First-principles data

| Crystal | Symmetry | experimental value | Theory | Result |
|---|---|---|---|---|
| pyrite-type palladium disulfide | Pa-3, #205 | PdS2 (orthorhombic, Pbca): density 4.71 g/cm³ | r²SCAN | density 5.44 g/cm³; energy above competing phases 75 meV/atom; cohesive energy 3.61 eV/atom; states at Fermi level 0.61 per eV per atom |
| ordered ZnHf0.5Ti0.5N2 | Pmn21, #31 | - | Boltzmann equation in the hybrid HSE06 | share of the lattice thermal conductivity that is tunnelling between modes at 300 K by the Boltzmann equation in HSE06 0.88 %; ratio of the best direction's lattice thermal conductivity to the worst's at 300 K by the Boltzmann equation in HSE06 1.18; lattice thermal conductivity in HSE06 at 300 K in the worst direction 18.5 W/(m K); mean width of the phonons, as a share of their frequency, at 300 K by the Boltzmann equation in HSE06 1.13 %; mean lattice thermal conductivity at 300 K by the Boltzmann equation in HSE06 19.68 W/(m K) |
| Ba6Cu3Sn3SbSe16 | R3c, #161 | - | HSE06 | magnetic moment 0.00 μB/atom |
| Al2TeSe4 | I4/m, #87 | - | HSE06+D3 | volume 24.0 Å³/atom |